Q: What does HSE03 give for Sn2PbZn3P6 [P-4m2] (biaxially strained by -3.6% in the (100) plane)?
A: The calculated minimum direct energy gap is 0.462 eV.

Q: What does PBE give for CuGaW2O8 [P2]?
A: The calculated minimum direct energy gap is 0.495 eV.